Computed values

Pb_Si at the perfect screw dislocation in Si (elemental silicon) in Fd-3m (Burgers vector 1/2⟨110⟩, line along ⟨110⟩, core structure: glide set, reconstructed with a double period, one defect per 15.4 Å of line) was studied in r2SCAN (remark: this method missed its lab check), where its defect–dislocation binding energy at E_F = E_V + 0.21 eV, positive for attraction equals 0.42 eV and its defect–dislocation binding energy at E_F = E_V + 0.57 eV, positive for attraction equals 0.42 eV.
Within dielectric-dependent r²SCAN hybrid on r²SCAN geometries, Fe_Ga at the perfect screw dislocation in GaAs (gallium monoarsenide) in F-43m (Burgers vector 1/2⟨110⟩, line along ⟨110⟩, core structure: glide set, reconstructed with a double period, one defect per 16.0 Å of line) (remark: the same calculation in r2SCAN missed its lab check in Si) is found to have a dislocation binding energy of the defect with charge -1, positive if attractive of 0.50 eV.